Task: estimate the r2SCAN + SOC result for rhombohedral Y₃MnAu₅ (No. 148).
Answer: anisotropy constant K 0.70 MJ/m³ and E_MAE 0.83 meV per magnetic atom

Q: What does r2SCAN + SOC give for CoRu3 (P63/mmc)?
A: The anisotropy constant K is 0.12 MJ/m³ and the E_MAE is 0.040 meV per magnetic atom.